First-principles data

compound, space group, system, theory, net spin magnetic moment per cell [Bohr magnetons], largest atomic spin magnetic moment [Bohr magnetons]
calcium monoaluminate, P2₁/m, "point defect Fe_Al (site 1 of 2), 1 out of 8", AM05, 5, 3.961
delafossite YCuO2, R-3m, "Si substituting for O, 1 in 14", r2SCAN+rVV10, 2, 0.362